formula & system & theory & remark & ¹⁷O quadrupole coupling constant (C_Q) [MHz] & asymmetry parameter of the nuclear quadrupole interaction \\
\hline
a-InGaZnO$_{4}$ & O atom (bonded to 2 In, 1 Ga and 1 Zn; 3.89 Å from the defect) at an O vacancy (charge 0; the missing O was bonded to 1 In and 3 Zn; nearest metals In at 1.6 Å, Zn at 1.8 Å, Zn at 2.2 Å, Zn at 2.6 Å and In at 3.2 Å) & DFT (r2SCAN) & such values missed their lab check; a learned potential made the glass & 1.64 & 0.53 \\